Within r²SCAN, Ge substituting for Ga (site 3 of 4) in CdGa5Al5O16 [Cm] (1 in 5) (remark: doubtful: the moment doesn't fit the electron count, so bands are partly filled on this k-mesh) is found to have a total magnetization of the cell of 0.875 Bohr magnetons and a maximum spin magnetic moment on a single atom of 0.205 Bohr magnetons.
Within PBEsol+SOC, a Be-for-Si substitution (Be_{Si}) in Mg2SiO4 [P-3m1] (substitution level 1/6) is found to have a total magnetization of the cell of 1.999 Bohr magnetons, a maximum spin magnetic moment on a single atom of 0.414 Bohr magnetons and a largest single-atom μ_orb (magnitude) of 0.031 Bohr magnetons.
Within r²SCAN, a Zn-for-Al substitution (Zn_{Al}) (site 1 of 4) in Al7Cu4Co3 [P4/mmm] (with 7.14% zinc) (remark: doubtful) is found to have a total magnetization of the cell of 3.322 Bohr magnetons.
A neutral vacant Cd site (Va_{Cd}) (site 2 of 2) in HgCd2S3 [P6_3mc] (36-atom simulation cell) was studied in GGA-PBEsol (remark: doubtful), where its total magnetization of the cell equals 0.441 Bohr magnetons and its maximum spin magnetic moment on a single atom equals 0.079 Bohr magnetons.
Within GGA-PBEsol, a Fe-for-vanadium substitution (Fe_{V}) in zircon-type VLaO4 (substitution level 1/6) is found to have a total magnetization of the cell of 3 Bohr magnetons and a maximum spin magnetic moment on a single atom of 1.972 Bohr magnetons.
Within r2SCAN+rVV10, P substituting for O (site 7 of 7) in CsHS2O7 [P-1] (1 in 28) is found to have a total magnetization of the cell of 1 Bohr magnetons and a maximum spin magnetic moment on a single atom of 0.443 Bohr magnetons.
A Cr-for-Si substitution (Cr_{Si}) in zircon-type ZrSiO4 (substitution level 1/8) was studied in r²SCAN, where its total magnetization of the cell equals 2 Bohr magnetons.
A neutral F interstitial in ZrP2O6F2 [P-3] (33-atom cell) was studied in LDA (remark: doubtful: the moment doesn't fit the electron count, so bands are partly filled on this k-mesh), where its total magnetization of the cell equals 0.556 Bohr magnetons and its maximum spin magnetic moment on a single atom equals 0.045 Bohr magnetons.
A neutral Ga-on-P antisite defect (Ga_{P}) (site 1 of 6) in AlGa2P3 [P3m1] (36-atom simulation cell) was studied in r²SCAN (remark: doubtful), where its total magnetization of the cell equals 0.251 Bohr magnetons and its maximum spin magnetic moment on a single atom equals 0.036 Bohr magnetons.
Within AM05, Pt substituting for Ta in M-type LuTaO4 [C2/c] (1 in 4) is found to have a total magnetization of the cell of 1 Bohr magnetons and a maximum spin magnetic moment on a single atom of 0.358 Bohr magnetons.
Within LDA, a neutral vacant As site (Va_{As}) (site 3 of 6) in AlIn5As6 [Pm] (24-atom simulation cell) (remark: doubtful) is found to have a total magnetization of the cell of 0.000 Bohr magnetons and a maximum spin magnetic moment on a single atom of 0.000 Bohr magnetons.
A Rh-for-Ge substitution (Rh_{Ge}) in Ni2GeO4 [Fd-3m] (substitution level 1/4) was studied in r2SCAN+rVV10, where its total magnetization of the cell equals 15 Bohr magnetons and its maximum spin magnetic moment on a single atom equals 1.640 Bohr magnetons.
The neutral Ca self-interstitial (Ca_{i}) in CdCaRb2F6 [Fm-3m] (40-atom simulation cell) was studied in AM05, where its total magnetization of the cell equals 0.001 Bohr magnetons and its maximum spin magnetic moment on a single atom equals 0.000 Bohr magnetons.
A Li-for-Si substitution (Li_{Si}) in Lu2Si2O7 [C2/m] (substitution level 1/6) was studied in r2SCAN+D3(BJ), where its total magnetization of the cell equals 3 Bohr magnetons and its maximum spin magnetic moment on a single atom equals 0.717 Bohr magnetons.
A neutral Cd vacancy in CsCdBr3 [P63/mmc] (30-atom cell) was studied in r2SCAN+D3(BJ), where its total magnetization of the cell equals 1.997 Bohr magnetons and its maximum spin magnetic moment on a single atom equals 0.164 Bohr magnetons.
A Sc-for-Ti substitution (Sc_{Ti}) in tetragonal TiBaO3 (substitution level 1/8) was studied in HSE (remark: doubtful), where its total magnetization of the cell equals 0.500 Bohr magnetons and its maximum spin magnetic moment on a single atom equals 0.082 Bohr magnetons.
Within TM, a neutral He interstitial (He_{i}) in CuSrLiF6 [P312] (27-atom simulation cell) is found to have a total magnetization of the cell of 6 Bohr magnetons and a maximum spin magnetic moment on a single atom of 1.148 Bohr magnetons.
A neutral vacant Pt site (Va_{Pt}) in Pt3Fe [P6_3/mmc] (24-atom simulation cell) was studied in HSE (remark: doubtful), where its total magnetization of the cell equals 29.9 Bohr magnetons.
A Sn-for-Ga substitution (Sn_{Ga}) in GaNa3I4 [I4/mmm] (substitution level 1/4) was studied in optB86b-vdW (remark: doubtful), where its total magnetization of the cell equals 0.336 Bohr magnetons and its maximum spin magnetic moment on a single atom equals 0.106 Bohr magnetons.
Within PBEsol+SOC, an In-for-Pb substitution (In_{Pb}) in PbFrF3 [R3c] (substitution level 1/6) is found to have a total magnetization of the cell of 0.973 Bohr magnetons, a maximum spin magnetic moment on a single atom of 0.367 Bohr magnetons and a largest single-atom μ_orb (magnitude) of 0.007 Bohr magnetons.
Within AM05, a neutral vacant K site (Va_{K}) (next to 4 K and 6 Tl) in TlK [Cmce] (24-atom simulation cell) (remark: doubtful) is found to have a total magnetization of the cell of 0.419 Bohr magnetons and a maximum spin magnetic moment on a single atom of 0.017 Bohr magnetons.
Within GGA-PBEsol, an As-for-Ni substitution (As_{Ni}) in NiBaO3 [P6_3mc] (substitution level 1/6) is found to have a total magnetization of the cell of 1 Bohr magnetons and a maximum spin magnetic moment on a single atom of 0.325 Bohr magnetons.
Sc substituting for Hf in HfZrO4 [I41md] (1 in 4) was studied in GGA-PBEsol (remark: doubtful: this method may have relaxed the cell to another structure than the given one), where its total magnetization of the cell equals 0.260 Bohr magnetons and its maximum spin magnetic moment on a single atom equals 0.027 Bohr magnetons.
Within r²SCAN, a neutral La vacancy in RbK2LaBr6 [R3] (40-atom cell) is found to have a total magnetization of the cell of 3 Bohr magnetons and a maximum spin magnetic moment on a single atom of 0.443 Bohr magnetons.
Within r2SCAN+rVV10, a neutral Cu interstitial in NiMoF6 [R-3] (32-atom cell) is found to have a total magnetization of the cell of 1 Bohr magnetons.
Within GGA-PBEsol, a P-for-S substitution (P_{S}) in ordered KLiS0.5Se0.5 [P4mm] (substitution level 1/4) is found to have a total magnetization of the cell of 1 Bohr magnetons and a maximum spin magnetic moment on a single atom of 0.454 Bohr magnetons.
A neutral vacant Mg site (Va_{Mg}) (site 1 of 2) in Mg2GeO4 [R-3] (42-atom simulation cell) was studied in r²SCAN, where its total magnetization of the cell equals 2 Bohr magnetons and its maximum spin magnetic moment on a single atom equals 0.607 Bohr magnetons.
Within PBEsol+D3(BJ), a Cd-for-Si substitution (Cd_{Si}) in cubic perovskite SrSiO3 (substitution level 1/8) is found to have a total magnetization of the cell of 1.999 Bohr magnetons and a maximum spin magnetic moment on a single atom of 0.385 Bohr magnetons.
Within GGA-PBEsol, the neutral Ta self-interstitial (Ta_{i}) in TaCu3S3Te [R3m] (32-atom simulation cell) is found to have a total magnetization of the cell of 0.999 Bohr magnetons and a maximum spin magnetic moment on a single atom of 0.251 Bohr magnetons.
A Pb-for-Tl substitution (Pb_{Tl}) (site 2 of 2) in InTl2YBr6 [R3] (substitution level 1/6) was studied in GGA-PBEsol, where its total magnetization of the cell equals 1 Bohr magnetons and its maximum spin magnetic moment on a single atom equals 0.273 Bohr magnetons.
Within MS0, a neutral Ga-on-Sb antisite defect (Ga_{Sb}) in ordered Ga0.75Al0.25P0.5Sb0.5 [C2] (32-atom simulation cell) (remark: doubtful: the moment doesn't fit the electron count, so bands are partly filled on this k-mesh) is found to have a total magnetization of the cell of 1.222 Bohr magnetons and a maximum spin magnetic moment on a single atom of 0.181 Bohr magnetons.
Within r²SCAN, a Zn-for-Li substitution (Zn_{Li}) in LiK2Sb [Cmcm] (substitution level 1/8) (remark: doubtful: the moment doesn't fit the electron count, so bands are partly filled on this k-mesh) is found to have a total magnetization of the cell of 0.518 Bohr magnetons and a maximum spin magnetic moment on a single atom of 0.051 Bohr magnetons.